- wurtzite AlN [P63mc], Si on Al's site next to Y on Al's site, charge 0, spin 1/2, about C1 symmetry, nucleus: Y with 5 N at 2.15 to 2.92 Å, part of the defect, 2.96 Å from the atom with the most spin: DD-PBE0 on HSE06 geometries (remark: the isotropic part lacks core polarization) ⁸⁹Y Fermi contact coupling a_iso -28.4 MHz, A_dip(⁸⁹Y) (A∥ = A_iso + 2A_dip) -10.2 MHz